{"compound": "zinc blende GaN co-doped with 16.7% Be and 16.7% Zr on the cation sites", "system": "stress-free, one quasi-random Ga32Be8Zr8N48 cell", "method": "r²SCAN", "remark": "the same calculation in HSE06 missed its lab check", "computed band gap (counting any defect levels) [eV]": 2.8}
{"compound": "orthorhombic TiSi2", "space_group": "Fddd, orthorhombic", "system": "interstitial I atom (I_i), most stable site, I takes a site of Si and pushes that atom out, I next to 5 Ti and 10 Si, host Si displaced off the lattice sites", "method": "r²SCAN", "vibrational energy ħω of I in the fixed host (lowest of three modes) [meV]": 19, "vibrational energy ħω of I in the fixed host (middle of three modes) [meV]": 21, "vibrational energy ħω of I in the fixed host (highest of three modes) [meV]": 23}
{"compound": "reaction Ir(hfac)(CO)2* → Ir(CF3C(O)CC(CF3)O)(CO)2* + H* on Ir(211) precovered with 5.5 H per nm²", "system": "1.82 nm² cell, hfac: hexafluoroacetylacetonate", "method": "optB88-vdW//rev-vdW-DF2", "remark": "the same calculation in rev-vdW-DF2 missed its lab check on clean surfaces' barriers", "activation barrier from the adsorbed reactant [eV]": 1.39, "energy of the transition state relative to the gas-phase reactant [eV]": -1.40, "energy of the transition state less that on the clean surface, both relative to the gas [eV]": 1.08}
{"compound": "hexagonal TaN", "space_group": "P-6m2, hexagonal", "system": "P diffusing interstitially, at rest P takes a site of N and pushes that atom out, in the slowest direction, along [001]", "method": "r²SCAN+rVV10 + harmonic transition-state theory on rescaled r²SCAN geometries and vibrations", "remark": "not checked against measurements; the small cell strains the interstitial, raising its energy; the small cell strains the saddle, raising its energy; a lower path may have been missed; most of the impurity would be trapped at vacancies, so a measured diffusivity would be lower", "log10 of the diffusivity in m²/s (100 °C)": -84.0, "log10 of the diffusivity in m²/s (400 °C)": -49.3, "log10 of the diffusivity in m²/s (800 °C)": -33.2, "activation energy of diffusion (Arrhenius slope at 400 °C) [eV]": 5.77, "log10 of the diffusion prefactor D0 in m²/s (400 °C)": -6.1}
{"compound": "gaseous SiF3(OAc)", "system": "name: (acetato)trifluorosilane", "method": "G0W0@ωB97X-D3(BJ)//ωB97X-D3(BJ)", "remark": "not checked against measurements", "binding energy of occupied level 16 (counted from the highest, with levels of like energy grouped) [eV]": 21.5, "binding energy of occupied level 17 (counted from the highest, with levels of like energy grouped) [eV]": 25.2, "binding energy of occupied level 18 (counted from the highest, with levels of like energy grouped) [eV]": 32.1, "binding energy of occupied level 19 (counted from the highest, with levels of like energy grouped) [eV]": 34.6, "binding energy of occupied level 20 (counted from the highest, with levels of like energy grouped) [eV]": 38.4, "binding energy of occupied level 21 (counted from the highest, with levels of like energy grouped) [eV]": 39.0}
{"compound": "gaseous IrO(EtCp)(CO)", "method": "ωB97M-V//ωB97X-D3(BJ)", "remark": "strong spin-orbit coupling is left out", "energy of the triplet relative to the singlet [kJ/mol]": 35.6}
{"compound": "single Mg adatom at an A step (with a square microfacet) of Ru(0001)", "method": "r²SCAN+rVV10", "remark": "the program warned about an electronic state; the slab's magnetism may be an artefact", "energy at the step's foot relative to the terrace [eV]": -0.803}
{"compound": "tetragonal IrO2", "space_group": "P42/mnm, tetragonal", "system": "interstitial N atom (N_i), most stable site, N takes a site of O and pushes that atom out, N next to 1 O, host O displaced off the lattice sites", "method": "r²SCAN", "vibrational energy ħω of N in the fixed host (lowest of three modes) [meV]": 61, "vibrational energy ħω of N in the fixed host (middle of three modes) [meV]": 89, "vibrational energy ħω of N in the fixed host (highest of three modes) [meV]": 122}